First-principles data

| crystal | system | functional | remark | nuclear quadrupole coupling constant C_Q of ⁷¹Ga [MHz] |
|---|---|---|---|---|
| low-density non-crystalline InGaZnO4 (mass density 5.53 g/cm³) | Ga atom (bonded to 4 O; 2.96 Å from the defect) at an O vacancy holding one H (charge +1; as H on metal; the missing O was bonded to 2 In and 1 Ga; nearest metals Ga at 2.0 Å, In at 2.1 Å, In at 2.7 Å, Ga at 3.0 Å and Zn at 3.3 Å) | LAK on r2SCAN geometries | such values missed their lab check; a learned potential made the glass | -14.1 |